## amorphous InGaZnO4, O atom (bonded to 1 In, 1 Ga and 1 Zn; 1.87 Å from the defect) at interstitial H (charge -1; as a hydroxyl; nearest metals Ga at 2.4 Å, In at 2.6 Å, Ga at 2.7 Å, Zn at 2.8 Å and In at 3.3 Å)
r²SCAN results
remark: such values missed their lab check; a learned potential made the glass; it may ionize in a larger cell; metals trap two of the electrons, and in HSE06 such forms are almost never as stable as charge +1
nuclear quadrupole coupling constant C_Q of ¹⁷O: 3.94 MHz
η (EFG): 0.80

## amorphous In-Zn oxide (In:Zn = 2:1), O atom (bonded to 4 In; 3.08 Å from the defect) at an O vacancy holding one H (charge +1; as H on metal; the missing O was bonded to 4 In; nearest metals In at 2.1 Å, In at 2.2 Å, In at 2.6 Å, In at 3.0 Å and In at 3.5 Å)
r²SCAN results
remark: such values missed their lab check; a learned potential made the glass
nuclear quadrupole coupling constant C_Q of ¹⁷O: 1.51 MHz
η (EFG): 0.74

## amorphous 2:1:2 indium-gallium-zinc oxide, O atom (bonded to 2 Ga and 1 Zn at 1.84 to 1.96 Å), quenched, defect-free, sample ID 3
HSE06 on r2SCAN geometries results
remark: such values missed their lab check; a learned potential made the glass
nuclear quadrupole coupling constant C_Q of ¹⁷O: 4.70 MHz

## amorphous 4:2:3 indium-gallium-zinc oxide, O atom (bonded to 2 In, 1 Ga and 1 Zn at 1.86 to 2.33 Å), quenched, defect-free, sample ID 3
r2SCAN with semicore states results
remark: such values missed their lab check; a learned potential made the glass
nuclear quadrupole coupling constant C_Q of ¹⁷O: -2.45 MHz

## amorphous 1:3:2 indium-gallium-zinc oxide, O atom (bonded to 1 In and 2 Zn; 3.87 Å from the defect) at interstitial H (charge -1; as a hydroxyl; nearest metals Zn at 2.6 Å, In at 2.6 Å, In at 2.7 Å, Ga at 3.0 Å and Ga at 3.1 Å)
LAK on r2SCAN geometries results
remark: such values missed their lab check; a learned potential made the glass; metals trap two of the electrons, and in HSE06 such forms are almost never as stable as charge +1
nuclear quadrupole coupling constant C_Q of ¹⁷O: 3.71 MHz

## amorphous 2:1:1 indium-gallium-zinc oxide, O atom (bonded to 3 In and 1 Zn; 3.31 Å from the defect) at an O vacancy holding one H (charge -1; as H on metal; the missing O was bonded to 3 In and 1 Zn; nearest metals Zn at 1.8 Å, In at 2.2 Å, In at 2.7 Å, In at 2.8 Å and In at 3.4 Å)
LAK on r2SCAN geometries results
remark: such values missed their lab check; a learned potential made the glass; it may ionize in a larger cell; metals trap two of the electrons, and in HSE06 such forms are almost never as stable as charge +1; the sign means little, as η is near 1
nuclear quadrupole coupling constant C_Q of ¹⁷O: -2.97 MHz